Computed values

compound, system, functional, remark, ΔH_298 with respect to the isolated reactants [kJ/mol]
pre-reaction complex for the gas-phase abstraction reaction MoO₂F₂ + H → MoO₂F + HF, spin doublet, r2SCAN-D4//ωB97X-D3(BJ), not checked against measurements, -1.4
pre-reaction complex of the gas-phase oxidative addition RuCl₂(CO)₂ + Si₂H₆ → Ru(SiH₃)₂Cl₂(CO)₂, spin-zero state, ωB97M-V//ωB97X-D3(BJ), not checked against measurements, -92.5
reactant complex of the gas-phase oxidative addition Rh(C2H4)(acac) + HCl → RhH(C2H4)(acac)Cl, singlet; acac: acetylacetonate, ωB97M-V//ωB97X-D3(BJ), not checked against measurements, -71.1
product complex of the gas-phase oxygen transfer WO2Cl2 + CO → WOCl2 + CO2, spin-zero state, ωB97M-V//ωB97X-D3(BJ), not checked against measurements; strong spin-orbit coupling is left out, 77.4